DFT results

With r²SCAN+rVV10, we obtain for KAmSiS4 (space group P21) a magnetic moment per atom of 0.86 μ_B/atom.